c-In2O3, substitutional Fe impurity at the In site, S6 In site, q = 0, 5 unpaired spins by GGA-PBEsol → distance from Fe to O (the 6 nearest O) 2.07 Å, stretching force constant between Fe and O (the 6 nearest O) 1.0 eV/Å²
ZnInGaO4 in R3m, substitutional Fe impurity at the Zn site, ordered configuration, +1 charge state, 5 unpaired spins by GGA-PBEsol (remark: its small supercell probably lowers the symmetry) → distance from Fe to O (the 2 nearest O) 1.92 Å, stretching force constant between Fe and O (the 2 nearest O) 7.6 eV/Å², distance from Fe to O (the 3rd to 4th nearest O) 1.92 Å, stretching force constant between Fe and O (the 3rd to 4th nearest O) 7.9 eV/Å², distance from Fe to O (the 5th nearest O) 2.39 Å, stretching force constant between Fe and O (the 5th nearest O) -1.0 eV/Å²
alpha-Ga2O3 in R-3c, Fe on Ga's site, neutral, 5 unpaired electrons by HSE → distance from Fe to O (the 3 nearest O) 1.94 Å, stretching force constant between Fe and O (the 3 nearest O) 6.4 eV/Å², distance from Fe to O (the 4th to 6th nearest O) 2.10 Å, stretching force constant between Fe and O (the 4th to 6th nearest O) 1.6 eV/Å²
monoclinic HfO2 in P21/c, substitutional Fe impurity at the Hf site, defect charge -1, spin magnetic moment 5 μ_B by r²SCAN → distance from Fe to O (the 2 nearest O) 1.96 Å, stretching force constant between Fe and O (the 2 nearest O) 4.4 eV/Å², distance from Fe to O (the 3rd nearest O) 2.08 Å, stretching force constant between Fe and O (the 3rd nearest O) 1.6 eV/Å², distance from Fe to O (the 4th nearest O) 2.15 Å, stretching force constant between Fe and O (the 4th nearest O) -0.5 eV/Å²